Q: What does r2SCAN+rVV10 give for Hg(HF)2(AsF6)2 (P-1)?
A: The mean on site force constant (Hg) is 133 N/m, the mean on site force constant (As) is 821 N/m, the mean on site force constant (H) is 229 N/m and the mean on site force constant (F) is 203 N/m.

Task: estimate the r²SCAN result for AgInSe2 (R-3m).
Answer: mean on site force constant (Ag) 30 N/m, mean on site force constant (In) 87 N/m and mean on site force constant (Se) 71 N/m

Q: What does r²SCAN give for Y2AgF7 (R-3m)?
A: The mean on site force constant (Ag) is 46 N/m, the mean on site force constant (Y) is 246 N/m and the mean on site force constant (F) is 100 N/m.

Task: estimate the r²SCAN result for CaCu3Ga2Ta2O12 (Pn-3).
Answer: mean on site force constant (Ca) 93 N/m, mean on site force constant (Cu) 205 N/m, mean on site force constant (Ga) 249 N/m, mean on site force constant (Ta) 457 N/m and mean on site force constant (O) 221 N/m

Q: What does r2SCAN+rVV10 give for ZnN4H8Cl2 (C2/m)?
A: The mean on site force constant (Zn) is 117 N/m, the mean on site force constant (N) is 770 N/m, the mean on site force constant (H) is 271 N/m and the mean on site force constant (Cl) is 47 N/m.

Task: estimate the r2SCAN+rVV10 result for Tm(OH)2Cl (Pnma).
Answer: mean on site force constant (Tm) 235 N/m, mean on site force constant (O) 392 N/m, mean on site force constant (H) 273 N/m and mean on site force constant (Cl) 70 N/m

Q: What does r2SCAN+rVV10 give for C6H16Br4Cu2N2 (P21/c)?
A: The mean on site force constant (N) is 903 N/m, the mean on site force constant (H) is 233 N/m, the mean on site force constant (Cu) is 37 N/m, the mean on site force constant (C) is 830 N/m and the mean on site force constant (Br) is 55 N/m.

Q: What does r2SCAN+U+rVV10 give for InSnVF6 (P1)?
A: The mean on site force constant (In) is 40 N/m, the mean on site force constant (Sn) is 131 N/m, the mean on site force constant (V) is 388 N/m and the mean on site force constant (F) is 99 N/m.

Q: What does r²SCAN give for Sc2Ir (Fd-3m)?
A: The mean on site force constant (Sc) is 112 N/m and the mean on site force constant (Ir) is 97 N/m.

Q: What does r²SCAN give for Mg2BN2Cl (Pbca)?
A: The mean on site force constant (Mg) is 137 N/m, the mean on site force constant (B) is 613 N/m, the mean on site force constant (N) is 418 N/m and the mean on site force constant (Cl) is 57 N/m.

Task: estimate the r²SCAN result for InGaF6 (R-3).
Answer: mean on site force constant (In) 339 N/m, mean on site force constant (Ga) 366 N/m and mean on site force constant (F) 140 N/m

Task: estimate the r²SCAN result for calcium bromapatite (Ca5(PO4)3Br).
Answer: mean on site force constant (Ca) 118 N/m, mean on site force constant (P) 1015 N/m, mean on site force constant (O) 324 N/m and mean on site force constant (Br) 75 N/m

Q: What does r²SCAN give for alpha-PbO2-type ZnF2?
A: The mean on site force constant (Zn) is 173 N/m and the mean on site force constant (F) is 111 N/m.

Q: What does r²SCAN give for CaAg2MgF6 (P21/c)?
A: The mean on site force constant (Ag) is 53 N/m, the mean on site force constant (Ca) is 166 N/m, the mean on site force constant (Mg) is 190 N/m and the mean on site force constant (F) is 87 N/m.

Task: estimate the r²SCAN result for CuRhSiS4 (Imma).
Answer: mean on site force constant (Cu) 78 N/m, mean on site force constant (Rh) 327 N/m, mean on site force constant (Si) 191 N/m and mean on site force constant (S) 197 N/m

Task: estimate the r²SCAN result for La2Ti4O11 (C2/c).
Answer: mean on site force constant (La) 178 N/m, mean on site force constant (Ti) 384 N/m and mean on site force constant (O) 203 N/m